Within r²SCAN, Ga2RhBa (Pmmn) is found to have a λ at the reflectance dip of 560 nm and a reflectance R(λ_dip) of 47 %. AlIrNiNb (I-4m2) was studied in r²SCAN, where its λ at the reflectance dip equals 410 nm and its reflectance R(λ_dip) equals 48 %. Cs(NH3)2Te (C2/c) was studied in r2SCAN+rVV10, where its λ at the reflectance dip equals 600 nm and its reflectance R(λ_dip) equals 8 %. AgLa2Sb (P4/mmm) was studied in r2SCAN+rVV10, where its λ at the reflectance dip equals 480 nm and its reflectance R(λ_dip) equals 39 %. AuMgCa (I4/mmm) was studied in r²SCAN, where its λ at the reflectance dip equals 700 nm and its reflectance R(λ_dip) equals 74 %. PdV2Ti2 (I4/mmm) was studied in r²SCAN, where its λ at the reflectance dip equals 460 nm and its reflectance R(λ_dip) equals 49 %. Within r²SCAN, NbCrRuZn (F-43m) is found to have a λ at the reflectance dip of 540 nm and a reflectance R(λ_dip) of 50 %. Within r²SCAN, Zn9Cu2Sr (I41/amd) is found to have a λ at the reflectance dip of 620 nm and a reflectance R(λ_dip) of 66 %. Within r²SCAN, NbVNiRh (Pmmm) is found to have a λ at the reflectance dip of 400 nm and a reflectance R(λ_dip) of 56 %. Zn2Rh3Ti2 (C2/m) was studied in r²SCAN, where its λ at the reflectance dip equals 560 nm and its reflectance R(λ_dip) equals 49 %. Within r²SCAN, Ru3DyB2 (P6/mmm) is found to have a λ at the reflectance dip of 510 nm and a reflectance R(λ_dip) of 42 %. Within r2SCAN+rVV10, La4CSe2S (P2/m) is found to have a λ at the reflectance dip of 540 nm and a reflectance R(λ_dip) of 16 %. Within r2SCAN+rVV10, YPo (Fm-3m) is found to have a λ at the reflectance dip of 520 nm and a reflectance R(λ_dip) of 12 %. Within r²SCAN, InNb (I4/mmm) is found to have a λ at the reflectance dip of 520 nm and a reflectance R(λ_dip) of 52 %. Within r²SCAN, TaNiRuRh (Pmmm) is found to have a λ at the reflectance dip of 720 nm and a reflectance R(λ_dip) of 58 %. Within r²SCAN, Ca2LaAg3 (P4/mmm) is found to have a λ at the reflectance dip of 600 nm and a reflectance R(λ_dip) of 53 %. Within r²SCAN, Sc8CP3Se3 (R-3m) is found to have a λ at the reflectance dip of 690 nm and a reflectance R(λ_dip) of 23 %. Zr4GeTe4 (C2/m) was studied in r2SCAN+rVV10, where its λ at the reflectance dip equals 430 nm and its reflectance R(λ_dip) equals 34 %. MgSc3S (Pm-3m) was studied in r²SCAN, where its λ at the reflectance dip equals 400 nm and its reflectance R(λ_dip) equals 30 %. Cu4PdSc (F-43m) was studied in r²SCAN, where its λ at the reflectance dip equals 570 nm and its reflectance R(λ_dip) equals 52 %. Pd7Sc (Fm-3m) was studied in r²SCAN, where its λ at the reflectance dip equals 530 nm and its reflectance R(λ_dip) equals 55 %. Within r²SCAN, AlIr5Zr2B2 (P4/mbm) is found to have a λ at the reflectance dip of 620 nm and a reflectance R(λ_dip) of 46 %. AuPdMg2 (P4/mmm) was studied in r²SCAN, where its λ at the reflectance dip equals 560 nm and its reflectance R(λ_dip) equals 67 %. antiperovskite RhMn3N was studied in r²SCAN, where its λ at the reflectance dip equals 510 nm and its reflectance R(λ_dip) equals 50 %. Within r²SCAN, PtMg3Y3Ge2 (P-62m) is found to have a λ at the reflectance dip of 520 nm and a reflectance R(λ_dip) of 42 %. Within r²SCAN, Al4InAg15 (P4/mmm) is found to have a λ at the reflectance dip of 690 nm and a reflectance R(λ_dip) of 76 %. GaAg2Mg (P63/mmc) was studied in r²SCAN, where its λ at the reflectance dip equals 480 nm and its reflectance R(λ_dip) equals 57 %. MgCu (Pm-3m) was studied in r²SCAN, where its λ at the reflectance dip equals 670 nm and its reflectance R(λ_dip) equals 69 %. Within r²SCAN, SnNiLa (C2/m) is found to have a λ at the reflectance dip of 430 nm and a reflectance R(λ_dip) of 42 %. RuCo2Sc3 (P4/mmm) was studied in r²SCAN, where its λ at the reflectance dip equals 620 nm and its reflectance R(λ_dip) equals 44 %. Y4GeSe3 (I4/mmm) was studied in r²SCAN, where its λ at the reflectance dip equals 730 nm and its reflectance R(λ_dip) equals 22 %. NiHfY (P4/nmm) was studied in r²SCAN, where its λ at the reflectance dip equals 520 nm and its reflectance R(λ_dip) equals 44 %.